Simulation summary

[B3LYP-D4/C-PCM] initial intermediate in the rupture of the Si-N bond of Si(OH)2F-NHSiH3, a molecular model of silicon nitride, by the OH⁻ anion in water, 3 further explicit waters, etchant at 1 mol/L, associative path; at this point: adduct: Si–N_LG distance (LG: leaving group) = 1.753 angstrom
[B3LYP-D4/C-PCM] first intermediate in the aqueous cleavage of the Si-N bond of Si(NH2)3-N(SiH3)2 (a cluster model of silicon nitride) by F⁻ with NH4⁺, 3 further explicit waters, etchant at 1 mol/L, its parts already together, associative path; at this point: adduct: Si–N_LG distance (LG: leaving group) = 1.826 angstrom, Si–O distance to the incoming group = 1.685 angstrom, entering group–reaction centre–leaving group bond angle = 93 deg
[B3LYP-D4/C-PCM] first transition state in the aqueous cleavage of the Si-N bond of Si(NH2)-NH at a corner of the cage Si4(NH)6, whose other corners bear H (a cluster model of silicon nitride) by water (helped by H3PO4), 3 further explicit waters, etchant at 1 mol/L, associative path; at this point: Si-O forms: Si–N_LG distance (LG: leaving group) = 1.860 angstrom, magnitude of the imaginary wavenumber = 58 cm^-1, d(Si–O) of the forming bond = 2.662 angstrom, angle θ between the incipient bond and the bond to the leaving group (LG) = 179 deg
[B3LYP-D4/C-PCM] the fourth transition state in the aqueous cleavage of the Si-N bond of SiF3-N(SiH3)2 (a cluster model of silicon nitride) by water (helped by H2PO4⁻), 3 further explicit waters, etchant at 1 mol/L, associative path; at this point: H transfer: Si–N_LG distance (LG: leaving group) = 1.820 angstrom, magnitude of the imaginary wavenumber = 920 cm^-1
[B3LYP-D4/C-PCM] the second transition state in the aqueous cleavage of the Si-N bond of Si(NH2)2F-NHSiH3 (a cluster model of silicon nitride) by water, 2 further explicit waters, in pure water, associative path; at this point: 3 H transfers: Si–N_LG distance (LG: leaving group) = 1.750 angstrom, magnitude of the imaginary wavenumber = 780 cm^-1
[ωB97X-D3(BJ)] gas-phase reaction SiCl3(CH2CH2CH3) + Si(NH2)4 → Si(NH2)3(NHSiCl2(CH2CH2CH3)) + HCl, second reactant: a molecular model of an amino group; surface modeled: silicon nitride: r(Si–N) for the bond formed in the first product = 1.70 angstrom, Si–N Mayer bond order in the first product (new bond) = 1.24, partial charge on the reaction-site silicon of the first product (Hirshfeld) = 0.40 e, new H–Cl bond length in the second product = 1.28 angstrom, Mayer bond order between the newly bonded H and Cl atoms in the second product = 0.99
[B3LYP-D4/C-PCM] second transition state in the aqueous cleavage of the Si-N bond of SiF3-N(SiH3)2 (a cluster model of silicon nitride) by water (helped by ethylenediamine), 3 further explicit waters, etchant at 1 mol/L, associative path; at this point: 2 H transfers: Si–N_LG distance (LG: leaving group) = 1.734 angstrom, magnitude of the imaginary wavenumber = 782 cm^-1
[B3LYP-D4/C-PCM] fourth intermediate in the aqueous cleavage of the Si-N bond of Si(NH2)3-N(SiH3)2 (a cluster model of silicon nitride) by water (helped by HF), 3 further explicit waters, etchant at 1 mol/L, associative path; at this point: adduct: Si–N_LG distance (LG: leaving group) = 1.831 angstrom
[B3LYP-D4/C-PCM] second intermediate species in Si–N bond rupture via H3PO4 attack on SiF3-NH2 (a molecular model of silicon nitride) in water, 3 further explicit waters, etchant at 1 mol/L, associative path; at this point: adduct: Si–N_LG distance (LG: leaving group) = 1.912 angstrom, Si–O distance to the incoming group = 1.665 angstrom, entering group–reaction centre–leaving group bond angle = 87 deg
[B3LYP-D4/C-PCM] the first transition state in the aqueous cleavage of the Si-N bond of Si(NH2)3-NHSi(OH)3 (a cluster model of silicon nitride) by H3PO4, 3 further explicit waters, etchant at 1 mol/L, associative path; at this point: Si-O forms and H transfer: Si–N_LG distance (LG: leaving group) = 1.717 angstrom, magnitude of the imaginary wavenumber = 142 cm^-1, d(Si–O) of the forming bond = 2.286 angstrom, angle θ between the incipient bond and the bond to the leaving group (LG) = 87 deg
[B3LYP-D4/C-PCM] the third intermediate in the aqueous cleavage of the Si-N bond of SiF3-NHSiH3 (a cluster model of silicon nitride) by NH2OH (by its O), 3 further explicit waters, etchant at 1 mol/L, associative path; at this point: adduct: Si–N_LG distance (LG: leaving group) = 1.786 angstrom
[B3LYP-D4/C-PCM] second transition state for H3PO4-assisted hydrolysis of the Si–N bond in the SiCN cluster model Si(CH3)(OH)2-NHSiH3 in aqueous solution, 3 further explicit waters, etchant at 1 mol/L, associative path; at this point: Si-N breaks and H transfer: Si–N_LG distance (LG: leaving group) = 2.373 angstrom, magnitude of the imaginary wavenumber = 124 cm^-1
[B3LYP-D4/C-PCM] third transition structure along the Si–N scission pathway for the aqueous reaction of HF2⁻ with silicon nitride modeled as a Si(NH2)2F-NHSiH3 cluster, 3 further explicit waters, etchant at 1 mol/L, associative path; at this point: H transfer: Si–N_LG distance (LG: leaving group) = 1.906 angstrom, magnitude of the imaginary wavenumber = 1018 cm^-1
[ωB97X-D3(BJ)] the gas-phase reaction HfCpCl3 + cyclo[NHSiH2NHSiH2] → Hf(NHSiH2NHSiH2(cyclo[CHCHCHCHCH]))Cl3, second reactant: a molecular model of a silazane ring of two Si; surface modeled: silicon nitride (remark: a structure keeps a stray imaginary mode): d(Si–N) of the reacting bond in the second reactant = 1.73 angstrom, Si–N Mayer bond order in the second reactant (reacting bond) = 1.05, q_Hirshfeld(Si) at the reaction site in reactant 2 = 0.42 e
[B3LYP-D4/C-PCM] the eighth intermediate in the aqueous cleavage of the Si-N bond of Si(NH2)3-N(CH3)SiH3 (a cluster model of SiCN) by water (helped by H3PO4), 3 further explicit waters, etchant at 1 mol/L, associative path; at this point: adduct: Si–N_LG distance (LG: leaving group) = 1.980 angstrom, Si–O distance to the incoming group = 1.643 angstrom, entering group–reaction centre–leaving group bond angle = 90 deg
[ωB97X-D3(BJ)] gaseous Si(NsBu2)⁻, triplet, anion of: (di-sec-butylamido)silicon (remark: a ground state's spin is unsure): silicon–nitrogen distance = 1.818 angstrom